DFT results

optB88-vdW//rev-vdW-DF2 predicts that CH₃CH₂OH(ads) → CH₃CH₂O(ads) + H(ads) on Ru(0001) at a PhEt precoverage of 1.3 nm⁻² (1.59 nm² cell, PhEt: ethylbenzene) (remark: the same calculation in rev-vdW-DF2 missed its lab check on clean surfaces' barriers) has an activation barrier from the adsorbed reactant of 0.74 eV and a reverse activation barrier from the separately adsorbed products of 1.36 eV.

r²SCAN+rVV10//rev-vdW-DF2 predicts that the reaction CN* → C* + N* on Si-terminated ZrSi2(021) (axes c < a < b) (remark: the same calculation in rev-vdW-DF2 missed its lab check) has an activation barrier from the adsorbed reactant of 1.75 eV.

r²SCAN+rVV10//rev-vdW-DF2 gives CH₃C(O)CHC(CH₂)O(a) → CH₃CCHC(CH₂)O(a) + O(a) on CoSi(100)-Co/Si (remark: the same calculation in rev-vdW-DF2 missed its lab check; the slab's lower magnetic state isn't used) an activation barrier from the adsorbed reactant of 1.43 eV.

r²SCAN+rVV10//rev-vdW-DF2 gives NH₂NH* → NH₂N* + H* on Cu(111) (remark: the same calculation in rev-vdW-DF2 missed its lab check) an activation barrier from the adsorbed reactant of 1.58 eV.

optB88-vdW//rev-vdW-DF2 predicts that the surface reaction CH₃C(CH)OH* → CH₃C(CH)O* + H* on the Si-terminated MnP-type RhSi(011) surface (axes b < a < c) (remark: the same calculation in rev-vdW-DF2 missed its lab check) has an activation barrier from the adsorbed reactant of 0.58 eV.

RPBE//rev-vdW-DF2 gives CH₂CCCHCHCHCO* → CH₂CCCHCHCHC* + O* on Rh(211) an activation barrier from the adsorbed reactant of 1.20 eV.

RPBE//rev-vdW-DF2 gives breakdown of Al(C₂H₅)Cl already adsorbed on Al/Rh-terminated RhAl(110) into AlCl* and C₂H₅* an activation barrier from the adsorbed reactant of 0.70 eV.

optB88-vdW//rev-vdW-DF2 gives the reaction Al(C2H5)3* → Al(C2H5)2* + C2H5* on Al/Ni-terminated NiAl(110) precovered with 4.3 CO per nm² (0.94 nm² cell) (remark: the same calculation in rev-vdW-DF2 missed its lab check on clean surfaces' barriers; it may split as it lands) an activation barrier from the adsorbed reactant of 0.15 eV.

optB88-vdW//rev-vdW-DF2 gives HCN* → CH* + N* on W(110) (remark: the same calculation in rev-vdW-DF2 missed its lab check) an activation barrier from the adsorbed reactant of 0.92 eV and an energy of the transition state relative to the gas-phase reactant of -2.52 eV.

rev-vdW-DF2 gives the reaction iPr-dad* → CH3CH(CH3)NCHCNCH(CH3)CH3* + H* on Si-terminated CoSi2(111) (iPr-dad: 1,4-diisopropyl-1,4-diazabutadiene) (remark: this method missed its lab check; the barrier may be too low, as DFT didn't follow the whole path) an activation barrier from the adsorbed reactant of 0.59 eV and an energy of the transition state relative to the gas-phase reactant of -1.96 eV.

optB88-vdW//rev-vdW-DF2 predicts that CH₂CHC(C)O* → CHCHC(C)O* + H* on Mo(321) (remark: the same calculation in rev-vdW-DF2 missed its lab check) has an activation barrier from the adsorbed reactant of 0.46 eV.

RPBE//rev-vdW-DF2 predicts that the dissociation step Mo(HCl)(NH₂)Cl₃(ad) → Mo(NH₂)Cl₃(ad) + HCl(ad) on β-Mo₂N(001) with mixed Mo/N termination (remark: the top lies below the separated reactants or products) has an activation barrier from the adsorbed reactant of -0.02 eV.